Simulation summary

1. thorium ditelluride (ThTe2) [Pnma]: DFT (PBEsol) crystal density 8.90 g/cm³, ΔE vs. competing phases 21 meV atom⁻¹, density of states at the Fermi energy 0.06 per eV per atom
2. MoNaAsS [Pm]: r2SCAN+rVV10 crystal density 5.20 g/cm³, cohesive energy 4.06 eV atom⁻¹
3. Y2Cr2S5 [Pca21]: r2SCAN+rVV10 crystal density 4.11 g/cm³, ΔE vs. competing phases 25 meV atom⁻¹, cohesive energy 5.23 eV atom⁻¹
4. Pd2Ir2S5 [P1]: r2SCAN+rVV10 crystal density 8.29 g/cm³, ΔE vs. competing phases 96 meV atom⁻¹, cohesive energy 4.79 eV atom⁻¹, density of states at the Fermi energy 0.18 per eV per atom
5. Au2CoTe5 [P2/m]: r2SCAN+rVV10 crystal density 9.24 g/cm³, ΔE vs. competing phases 82 meV atom⁻¹, cohesive energy 3.18 eV atom⁻¹, density of states at the Fermi energy 0.45 per eV per atom
6. WFe2Cu2S5 [P1]: r2SCAN+rVV10 crystal density 5.66 g/cm³, ΔE vs. competing phases 124 meV atom⁻¹, cohesive energy 4.67 eV atom⁻¹, density of states at the Fermi energy 0.24 per eV per atom
7. CoSrSb2S5 [P2_12_12_1]: r2SCAN+rVV10 crystal density 4.51 g/cm³, ΔE vs. competing phases 73 meV atom⁻¹, cohesive energy 3.91 eV atom⁻¹
8. NbTiAgO5 [Cm]: r2SCAN meta-GGA crystal density 5.60 g/cm³, ΔE vs. competing phases 66 meV atom⁻¹, cohesive energy 6.01 eV atom⁻¹
9. GeTeS [P2_1/c]: r2SCAN+rVV10 crystal density 4.38 g/cm³, ΔE vs. competing phases 2 meV atom⁻¹, cohesive energy 3.43 eV atom⁻¹ [expt.: GeTeS (α): density 5.1 g/cm³]
10. HfMnLaO5 [P2_1]: r2SCAN+U crystal density 7.08 g/cm³, ΔE vs. competing phases 63 meV atom⁻¹
11. Hg2GeBi4 [P3m1]: r2SCAN+rVV10 crystal density 9.95 g/cm³, ΔE vs. competing phases 42 meV atom⁻¹, cohesive energy 2.21 eV atom⁻¹, density of states at the Fermi energy 0.18 per eV per atom
12. KCs5AsI3 [P2_1/m]: r2SCAN meta-GGA crystal density 3.58 g/cm³, ΔE vs. competing phases 20 meV atom⁻¹, cohesive energy 2.32 eV atom⁻¹
13. Nb2CaS6 [P-62m]: r2SCAN meta-GGA crystal density 3.28 g/cm³, ΔE vs. competing phases 203 meV atom⁻¹, cohesive energy 4.80 eV atom⁻¹, density of states at the Fermi energy 0.15 per eV per atom
14. Sm2YCuO5 [P-6m2]: r2SCAN meta-GGA crystal density 6.08 g/cm³
15. Ca2Bi2P3O12Cl [P1]: r2SCAN+rVV10 crystal density 4.79 g/cm³
16. Ba2La2NiAs4 [P21/m]: r2SCAN meta-GGA crystal density 5.62 g/cm³, ΔE vs. competing phases 62 meV atom⁻¹, cohesive energy 4.47 eV atom⁻¹, density of states at the Fermi energy 0.35 per eV per atom
17. CuVSi2 [I4/mmm]: r2SCAN meta-GGA crystal density 5.52 g/cm³, ΔE vs. competing phases 213 meV atom⁻¹, cohesive energy 4.62 eV atom⁻¹, density of states at the Fermi energy 0.40 per eV per atom
18. Al4Mn8B8PoO24S [P-42m]: r2SCAN+U crystal density 3.83 g/cm³, ΔE vs. competing phases 9 meV atom⁻¹
19. LaGeP2 [P1]: r2SCAN+rVV10 crystal density 5.08 g/cm³, ΔE vs. competing phases 58 meV atom⁻¹, cohesive energy 4.75 eV atom⁻¹
20. AgInO5As [P2_12_12_1]: r2SCAN+rVV10 crystal density 5.86 g/cm³, ΔE vs. competing phases 95 meV atom⁻¹, cohesive energy 4.09 eV atom⁻¹
21. Mg5Se3 [I4/mmm]: r2SCAN+rVV10 crystal density 3.40 g/cm³, ΔE vs. competing phases 154 meV atom⁻¹, cohesive energy 3.10 eV atom⁻¹, density of states at the Fermi energy 0.26 per eV per atom
22. Y2FeS5 [Pnnm]: r2SCAN+rVV10 crystal density 4.22 g/cm³, ΔE vs. competing phases 116 meV atom⁻¹, cohesive energy 5.24 eV atom⁻¹
23. ScAl3O6 [Pbca]: r2SCAN meta-GGA crystal density 3.49 g/cm³, ΔE vs. competing phases 55 meV atom⁻¹, cohesive energy 6.58 eV atom⁻¹
24. Mn2HgSn [P4/mmm]: r2SCAN+rVV10 crystal density 9.64 g/cm³, cohesive energy 2.76 eV atom⁻¹, density of states at the Fermi energy 0.498 per eV per atom